Calculations on Sr3V2O8 in R-3m (+2.4% uniaxial strain along [0001], other dimensions held) with DFT (r2SCAN) yield a lowest optical-branch frequency at the BZ center (negative for an imaginary mode) of -69.94 1/cm, an average ε∞ of 3.548, a directionally averaged long-wavelength refractive index of 1.884 and a birefringence (ne − no) of 0.011.

With DFT-PBE, we obtain for zinc-blende ZnS (-1.2% biaxial strain in the (001) plane) a lowest optical-branch frequency at the BZ center (negative for an imaginary mode) of 268.0 1/cm.

Calculations on ZnCdGaAl₃O₈ in R3m with MACE-MPA-0 (machine-learned potential) yield a lowest optical-branch frequency at the BZ center (negative for an imaginary mode) of 145.3 1/cm.

Calculations on cubic SrTiO3 in Pm-3m (+1% uniaxial strain along [001]) with DFT (r2SCAN) yield a lowest optical-branch frequency at the BZ center (negative for an imaginary mode) of -121.1 1/cm.

Calculations on Sc₅InN₆ in P2/m (-2% uniaxial strain along [010]) with MACE-MPA-0 (machine-learned potential) yield a lowest optical-branch frequency at the BZ center (negative for an imaginary mode) of 127.7 1/cm.

Calculations on tetragonal tungstic oxide in P4/nmm (+3% uniaxial strain along [110], other dimensions held) with DFT-PBE yield a lowest optical-branch frequency at the BZ center (negative for an imaginary mode) of -341.0 1/cm.

Calculations on In₄GaP₄As in Imm2 with GFN1-xTB (tight binding) yield a lowest optical-branch frequency at the BZ center (negative for an imaginary mode) of 30.50 1/cm.

With GFN1-xTB (tight binding), we obtain for CuPt-ordered InGaP₂ in R3m (at 3 GPa) a lowest optical-branch frequency at the BZ center (negative for an imaginary mode) of 47.63 1/cm.

With PET-OMAD-S (machine-learned potential), we obtain for Rb4HgP2 in R-3m a lowest optical-branch frequency at the BZ center (negative for an imaginary mode) of 35.26 1/cm.

Calculations on TiAgAl₂ in P4/mmm with EAM (force field) (remark: doubtful: it relaxed to a cell whose proportions differ from the given one's by over 8%) yield a lowest optical-branch frequency at the BZ center (negative for an imaginary mode) of 117.9 1/cm.

Calculations on InGaAlSb₃ in Imm2 (+1.5% shear strain between [010] and [100]) with DFT-PBEsol yield a lowest optical-branch frequency at the BZ center (negative for an imaginary mode) of 41.43 1/cm.

Calculations on LiMg2Pt in Fm-3m with revPBE yield a lowest optical-branch frequency at the BZ center (negative for an imaginary mode) of 148.9 1/cm.

With PET-MAD-S 1.6+D3(BJ) (machine-learned potential), we obtain for aluminum thiophosphate in P4̄2c (+1% biaxial strain in the (001) plane) a lowest optical-branch frequency at the BZ center (negative for an imaginary mode) of 64.19 1/cm.

With DFT (LDA), we obtain for rock-salt titanium mononitride in Fm3̄m (-3% biaxial strain in the (001) plane) a lowest optical-branch frequency at the BZ center (negative for an imaginary mode) of 509.8 1/cm.

With DFT (r2SCAN), we obtain for sodium arsenide in P6₃/mmc a lowest optical-branch frequency at the BZ center (negative for an imaginary mode) of 63.01 1/cm.

With DFT-PBEsol, we obtain for kalsilite (KAlSiO4) in P63 (-2% biaxial strain in the (0001) plane) a lowest optical-branch frequency at the BZ center (negative for an imaginary mode) of 64.66 1/cm, an average ε∞ of 2.512, a directionally averaged long-wavelength refractive index of 1.585 and a birefringence (ne − no) of 0.003. In experiments on unstrained KAlSiO4 (kalsilite, P63), the refractive index is 1.54 (at 589 nm, single listed value) and the size of the birefringence is 0.005 (at 589 nm).

With rVV10, we obtain for ottemannite Sn2S3 in Pnma (+2% biaxial strain in the (010) plane) a lowest optical-branch frequency at the BZ center (negative for an imaginary mode) of 26.53 1/cm.

With MACE-MPA-0 (machine-learned potential), we obtain for Al₄P₂BiSb in Pmm2 (+1.2% uniaxial strain along [010]) a lowest optical-branch frequency at the BZ center (negative for an imaginary mode) of 56.26 1/cm.

Calculations on chalcopyrite cadmium tin arsenide with DFT-PBEsol yield a lowest optical-branch frequency at the BZ center (negative for an imaginary mode) of 38.94 1/cm.

With DFT (r2SCAN), we obtain for In₂GaAlO₆ in P6̄m2 (+2% biaxial strain in the (0001) plane) a lowest optical-branch frequency at the BZ center (negative for an imaginary mode) of 92.65 1/cm.

Calculations on hcp Mg in P63/mmc (+2.25% uniaxial strain along [11-20], other dimensions held) with DFT (LDA) yield a lowest optical-branch frequency at the BZ center (negative for an imaginary mode) of 130.8 1/cm.

With DFT-PBEsol, we obtain for cubic lanthanum trihydride (+1% uniaxial strain along [110]) a lowest optical-branch frequency at the BZ center (negative for an imaginary mode) of 330.3 1/cm.

With Stillinger-Weber (force field), we obtain for Cd₂ZnSeTe₂ in P3m1 (+0.75% biaxial strain in the (0001) plane) a lowest optical-branch frequency at the BZ center (negative for an imaginary mode) of 46.95 1/cm.

Calculations on Cu₃Ga in Pm3̄m (on the lattice of Ni3Ga) with DFT (r2SCAN) yield a lowest optical-branch frequency at the BZ center (negative for an imaginary mode) of 191.8 1/cm.

With EAM (force field), we obtain for AgCuAl₂ in P2/m (-1.2% biaxial strain in the (001) plane) (remark: doubtful: it relaxed to a cell whose proportions differ from the given one's by over 8%) a lowest optical-branch frequency at the BZ center (negative for an imaginary mode) of 89.14 1/cm.

With DFT-PBEsol, we obtain for GeSi2 in Imm2 (at 2 GPa) a lowest optical-branch frequency at the BZ center (negative for an imaginary mode) of 94.19 1/cm.

With PET-OMat-S (machine-learned potential), we obtain for RuIr₂TaO₈ in Cmm2 a lowest optical-branch frequency at the BZ center (negative for an imaginary mode) of 112.7 1/cm.

Calculations on KLiPdBr₄ in Pmmm with DFT-PBE yield a lowest optical-branch frequency at the BZ center (negative for an imaginary mode) of -147.1 1/cm.

Calculations on YHF in F-43m (at 12 GPa) with DFT (LDA) (remark: doubtful) yield a lowest optical-branch frequency at the BZ center (negative for an imaginary mode) of 386.4 1/cm.

Calculations on AlB₂N₃ in Fmm2 (at 3 GPa) with r²SCAN+rVV10 yield a lowest optical-branch frequency at the BZ center (negative for an imaginary mode) of -123.5 1/cm.

Calculations on KMgAs in P4/nmm with PET-OMat-S (machine-learned potential) yield a lowest optical-branch frequency at the BZ center (negative for an imaginary mode) of 95.41 1/cm.

Calculations on InSbS₃ in R3m with DFT (LDA) yield a lowest optical-branch frequency at the BZ center (negative for an imaginary mode) of 58.90 1/cm.